{"compound": "monoclinic ZrSbSe4", "space_group": "#12", "method": "r2SCAN+rVV10", "450 nm reflectance [%]": 30, "550 nm reflectance [%]": 29, "633 nm reflectance [%]": 36, "650 nm reflectance [%]": 37}
{"compound": "Hf4AuC2", "space_group": "Cmcm", "method": "DFT (r2SCAN)", "450 nm reflectance [%]": 38, "550 nm reflectance [%]": 39, "633 nm reflectance [%]": 49, "650 nm reflectance [%]": 50}
{"compound": "HfNi4Ga3", "space_group": "P4/mmm", "method": "DFT (r2SCAN)", "450 nm reflectance [%]": 46, "550 nm reflectance [%]": 48, "633 nm reflectance [%]": 45, "650 nm reflectance [%]": 45}
{"compound": "tetragonal Sr-Pt-Zn-Al compound Sr2PtZn3Al4", "space_group": "#115", "method": "DFT (r2SCAN)", "450 nm reflectance [%]": 55, "550 nm reflectance [%]": 55, "633 nm reflectance [%]": 61, "650 nm reflectance [%]": 63}
{"compound": "orthorhombic As3P", "space_group": "#63", "method": "DFT (r2SCAN)", "450 nm reflectance [%]": 59, "550 nm reflectance [%]": 56, "633 nm reflectance [%]": 55, "650 nm reflectance [%]": 55}
{"compound": "Co2MnIn", "space_group": "P4/mmm", "method": "DFT (r2SCAN)", "450 nm reflectance [%]": 51, "550 nm reflectance [%]": 48, "633 nm reflectance [%]": 46, "650 nm reflectance [%]": 46}
{"compound": "Ca3Mg7In4", "space_group": "C2/m", "method": "DFT (r2SCAN)", "450 nm reflectance [%]": 64, "550 nm reflectance [%]": 65, "633 nm reflectance [%]": 65, "650 nm reflectance [%]": 65}
{"compound": "orthorhombic Y-Hf-Cu compound YHfCu6", "space_group": "#25", "method": "DFT (r2SCAN)", "450 nm reflectance [%]": 47, "550 nm reflectance [%]": 53, "633 nm reflectance [%]": 57, "650 nm reflectance [%]": 57}
{"compound": "tetragonal Y-Ru-Pd compound Y4RuPd3", "space_group": "#123", "method": "DFT (r2SCAN)", "450 nm reflectance [%]": 41, "550 nm reflectance [%]": 52, "633 nm reflectance [%]": 57, "650 nm reflectance [%]": 58}
{"compound": "orthorhombic Zr-Rh-In compound Zr3Rh4In", "space_group": "#51", "method": "DFT (r2SCAN)", "450 nm reflectance [%]": 46, "550 nm reflectance [%]": 42, "633 nm reflectance [%]": 41, "650 nm reflectance [%]": 42}
{"compound": "orthorhombic Sc-Mg-Pd compound Sc5MgPd6", "space_group": "#71", "method": "DFT (r2SCAN)", "450 nm reflectance [%]": 30, "550 nm reflectance [%]": 38, "633 nm reflectance [%]": 58, "650 nm reflectance [%]": 63}
{"compound": "tetragonal LaSbOSe2", "space_group": "#129", "method": "r2SCAN+rVV10", "450 nm reflectance [%]": 44, "550 nm reflectance [%]": 47, "633 nm reflectance [%]": 46, "650 nm reflectance [%]": 47}
{"compound": "hexagonal Y-Mg-Ga compound YMgGa", "space_group": "#194", "method": "DFT (r2SCAN)", "450 nm reflectance [%]": 59, "550 nm reflectance [%]": 57, "633 nm reflectance [%]": 55, "650 nm reflectance [%]": 55}
{"compound": "monoclinic Cu-Bi compound CuBi2", "space_group": "#12", "method": "r2SCAN+rVV10", "450 nm reflectance [%]": 68, "550 nm reflectance [%]": 69, "633 nm reflectance [%]": 68, "650 nm reflectance [%]": 69}
{"compound": "orthorhombic Zr-Pt-In compound ZrPt4In", "space_group": "#63", "method": "DFT (r2SCAN)", "450 nm reflectance [%]": 56, "550 nm reflectance [%]": 53, "633 nm reflectance [%]": 55, "650 nm reflectance [%]": 55}
{"compound": "hexagonal Mg-Zn compound MgZn3", "space_group": "#194", "method": "DFT (r2SCAN)", "450 nm reflectance [%]": 84, "550 nm reflectance [%]": 83, "633 nm reflectance [%]": 84, "650 nm reflectance [%]": 84}
{"compound": "rhombohedral Sc-Rh-Zn compound Sc3RhZn8", "space_group": "#160", "method": "DFT (r2SCAN)", "450 nm reflectance [%]": 48, "550 nm reflectance [%]": 52, "633 nm reflectance [%]": 57, "650 nm reflectance [%]": 57}
{"compound": "cubic Ca-Mg-Ir compound CaMgIr4", "space_group": "#216", "method": "DFT (r2SCAN)", "450 nm reflectance [%]": 74, "550 nm reflectance [%]": 65, "633 nm reflectance [%]": 71, "650 nm reflectance [%]": 71}
{"compound": "tetragonal Ba-Ag-In-Sn compound Ba2Ag4In3Sn", "space_group": "#115", "method": "DFT (r2SCAN)", "450 nm reflectance [%]": 51, "550 nm reflectance [%]": 66, "633 nm reflectance [%]": 67, "650 nm reflectance [%]": 68}
{"compound": "Y3Al2Sn4", "space_group": "C2/m", "method": "DFT (r2SCAN)", "450 nm reflectance [%]": 55, "550 nm reflectance [%]": 54, "633 nm reflectance [%]": 53, "650 nm reflectance [%]": 53}
{"compound": "SrZn3As3", "space_group": "P63/m", "method": "r2SCAN+rVV10", "450 nm reflectance [%]": 31, "550 nm reflectance [%]": 21, "633 nm reflectance [%]": 16, "650 nm reflectance [%]": 15}
{"compound": "monoclinic Ag-Zn-In compound Ag4ZnIn2", "space_group": "#12", "method": "DFT (r2SCAN)", "450 nm reflectance [%]": 75, "550 nm reflectance [%]": 75, "633 nm reflectance [%]": 77, "650 nm reflectance [%]": 78}
{"compound": "InGa14Al", "space_group": "Amm2", "method": "DFT (r2SCAN)", "450 nm reflectance [%]": 93, "550 nm reflectance [%]": 93, "633 nm reflectance [%]": 93, "650 nm reflectance [%]": 93}
{"compound": "tetragonal La-Cu-Ag compound LaCu4Ag8", "space_group": "#139", "method": "DFT (r2SCAN)", "450 nm reflectance [%]": 54, "550 nm reflectance [%]": 66, "633 nm reflectance [%]": 75, "650 nm reflectance [%]": 77}